Computed values

1. Hg3Cd3Se2Te3S (Cm, monoclinic): DFT (PBEsol) formation energy from the elements -0.31 eV per atom